First-principles data

P on Si's site near the interface of SiO2 on Si(001) (model 3), in the silicon, 0.3 Å away from interface 1; TASK (remark: one site in one model; one charge is only metastable; the same calculation in HSE06 missed its lab check); (0/-1) charge transition level above the Si VBM: 1.01 eV
O vacancy near the interface in Hf0.5Zr0.5O2/SiO2/Si(001), first SiO2/a-Hf0.5Zr0.5O2 interface (no. 2), 1.7 Å inside the Hf0.5Zr0.5O2, site coordination 3 Hf; HSE06 (remark: one site in one model; a metastable level; not converged with the cell's size; a lower structure may be missing; this method missed its lab check); (+2/+1) charge transition level above the Si VBM: 0.72 eV; CTL (+2/+1) depth below the Si CBM: 0.40 eV; ε(+2/+1) − E_VBM, a-SiO2: 4.20 eV; (+2/+1) charge transition level below the CBM of amorphous SiO2: 3.28 eV; ε(+2/+1) − E_VBM, a-Hf0.5Zr0.5O2: 3.85 eV; (+2/+1) charge transition level below the CBM of amorphous Hf0.5Zr0.5O2: 1.46 eV
interstitial O near the interface of HfO2 on Si(001), 0.7 Å into the Si from interface 1, the upper (001) face of Si against HfO2, bonded to 2 Si at charge 0, bonded to 1 Hf + 2 Si at charge -2; r2SCAN (remark: one site in one model; a metastable level in HSE06; not converged with the cell's size; the same calculation in HSE06 missed its lab check); (-1/-2) charge transition level above the Si VBM: 0.32 eV
Si vacancy near the Si2N2O/Si(001) interface, d = 3.5 Å into Si from interface 2, 4 bonded Si neighbours; HISS (remark: one site in one model; a nearby site is lower; a lower state of another sort isn't counted; includes a wider rearrangement of the stack; the carrier is trapped on other atoms nearby; not converged with the cell's size; the same calculation in HSE06 missed its lab check); (0/-1) charge transition level above the Si VBM: 1.07 eV
O vacancy with added 2 F near the interface of HfO2/SiO2 on Si(001) (model 2), 0.0 Å beneath the top (001) surface of Si in contact with SiO2, interface 1; TASK (remark: one site in one model; a metastable level in HSE06; the same calculation in HSE06 missed its lab check); (+2/+1) charge transition level above the Si VBM: 0.09 eV
regular Si-Si bond with an added O atom near the Si4O5N2/Si(001) interface, at a depth of 0.1 Å in amorphous Si4O5N2 from interface 2; r2SCAN (remark: one site in one model; one charge is only metastable; the same calculation in HSE06 missed its lab check); (+2/+1) charge transition level above the Si VBM: -0.11 eV
P on Si's site with added H near the interface of Si3N4 on Si(001), 9.3 Å into the Si from interface 1; HSE06 (remark: one site in one model; the passivant doesn't stay bonded at the defect; this method missed its lab check); (+2/+1) charge transition level above the Si VBM: 0.26 eV